Within r2SCAN+rVV10, CsRbSn2O3 in R-3m is found to have an enthalpy of formation of -1.62 eV per atom.